Calculated properties

| Compound | Method | Remark | Result |
|---|---|---|---|
| TaSi2(0001) on a LaSF(001) substrate | r2SCAN+rVV10 | - | shortest interfacial contact distance 2.51 angstrom; interface dipole potential step ΔV -0.39 eV |
| trigonal GeO2(10-10) on a Ta(110) substrate | r2SCAN+rVV10 | this method missed its lab check | out-of-plane optical permittivity ε_∞,⊥ of the film 3.04 |
| 1L-PdSe2 contacted by NiTe2 | r2SCAN+rVV10 with HSE06 band edges | this method failed a lab check: a barrier's change between two contacts, against spectra | Φ_Bn 0.942 eV; Φ_Bp 1.303 eV |
| β-AlGaO3/β-In0.25Al0.75GaO3 interface grown on β-Ga2O3(010) | a dielectric-dependent hybrid+SOC | this method failed a lab check: barrier for holes | ΔE_v (first layer relative to the second layer) -0.026 eV |
| VN(100)/NaTlO2(10-14) | r2SCAN+rVV10 with HSE06 band edges | this method failed a lab check: a barrier's change between two metals on one substrate | Φ_Bn -0.50 eV; Φ_Bp 2.33 eV |
| Bi0.5La0.5ScO3/BaTiO3 interface grown on Ca0.5Pb0.5Zr0.75Ti0.25O3(001) | a dielectric-dependent hybrid+SOC | this method failed a lab check: barrier for electrons | ΔE_c (second layer relative to the first layer) -1.324 eV |
| TaC deposited on β-Ga2O3(100) | DFT-r2SCAN | - | specific interfacial energy 0.94 J m⁻² |
| amorphous B2Ba2O5 on 4H-SiC | r2SCAN with hybrid band edges | a learned potential made the glass; this method failed a lab check: barrier for electrons | conduction band offset (CBO, the insulator relative to the semiconductor) 0.384 eV |
| V-terminated A15-type V3Si(001)/Ca(111) interface | r2SCAN+rVV10 | - | W_sep 2.09 J m⁻²; equilibrium contact angle 0 °; equilibrium interfacial distance d_0 2.04 angstrom |
| delafossite-type PdCoO2(01−12)/W(110) interface | r2SCAN+rVV10 | this method failed its lab check | W_sep 3.75 J m⁻²; effective work of adhesion min(W_sep, 2γ_metal) 3.75 J m⁻²; equilibrium contact angle 92 ° |
| Y2SiO5(11-1) on top of CdAs2(100) | r2SCAN+rVV10 with HSE06 band edges | - | ΔE_v (film relative to the substrate) -3.59 eV; ΔE_c (film relative to the substrate) 2.06 eV |
| Ti5Si3 deposited on BeTe(001) | DFT-r2SCAN | - | specific interfacial energy 1.01 J m⁻² |
| TmTl(100) on a MgAl2O4(100) substrate | r2SCAN+rVV10 | - | shortest interfacial contact distance 2.15 angstrom |
| ScSi(001)/MgAl2Se4(0001) | r2SCAN+rVV10 with HSE06 band edges | this method failed a lab check: a barrier's change between two metals on one substrate | Φ_Bn -0.08 eV; Φ_Bp 2.04 eV |
| GaN covered by Zr0.7Tb0.3O1.13N0.48 | DFT-r2SCAN | a learned potential made the glass | density ρ of the insulating film 6.150 g/cc; electronic dielectric constant of the gate insulator 5.237 |
| YPt2 deposited on ZnO(000-1) | r2SCAN with HSE06 band edges | this method failed its lab check | Φ_Bn -0.09 eV; Φ_Bp 2.59 eV |
| YCu5 deposited on diamond(111) | r2SCAN with HSE06 band edges | this method failed its lab check | Φ_Bn 3.99 eV; Φ_Bp 1.31 eV |
| R-3m YOF(0001) on Pmn21 Ag3AsS4(010) | r2SCAN+rVV10 with HSE06 band edges | - | ΔE_v (film relative to the substrate) -1.46 eV; ΔE_c (film relative to the substrate) 3.61 eV |
| NiSb deposited on CdSe(000-1) | r2SCAN with HSE06 band edges | this method failed a lab check: a barrier's change between two contacts on one III–V crystal; this method failed a lab check: a barrier's change between two nitrides or other such compounds on Si or Ge | Φ_Bn 0.39 eV; Φ_Bp 1.03 eV |
| AgTaF6(001) on a Xe(100) substrate | r2SCAN+rVV10 | - | W_sep 0.23 J m⁻²; shortest interfacial contact distance 2.90 angstrom; interface dipole potential step ΔV 1.08 eV |
| SiC(100) (F-43m) on a Ba2OTe(001) substrate | r2SCAN+rVV10 | - | W_sep 1.05 J m⁻²; shortest interfacial contact distance 2.55 angstrom; interface dipole potential step ΔV 2.28 eV |
| TaN(10-10) (P-6m2) on an orthorhombic CsPbBr3(010) substrate | r2SCAN+rVV10 | this method failed a lab check: work of separation | W_sep 0.45 J m⁻² |
| P63/mmc V2AlC(0001) on P63/mmc MoSe2(0001) | r2SCAN+rVV10 with HSE06 band edges | this method failed a lab check: a barrier's change between two metals on one substrate | Φ_Bn 0.56 eV; Φ_Bp 0.85 eV |
| ThH2-type Pt2Si(112)/Os(0001) interface | r2SCAN+rVV10 | - | W_sep 3.86 J m⁻²; effective work of adhesion min(W_sep, 2γ_metal) 3.86 J m⁻²; equilibrium contact angle 87 °; equilibrium interfacial distance d_0 2.06 angstrom |